DFT results

1. ordered AlAs0.5P0.5 (11-20) in P3m1, no. 156: r2SCAN meta-GGA γ_surf 0.84 J/m²
2. FeGa (001) in Pmna, no. 53: r2SCAN meta-GGA γ_surf 1.11 J/m²
3. La3ThNi4 (0001) in P3m1, no. 156: r2SCAN meta-GGA γ_surf 0.44 J/m²
4. TlBiS2 (0001) in P63/mmc, no. 194: r2SCAN meta-GGA (remark: may be polar) γ_surf 0.68 J/m²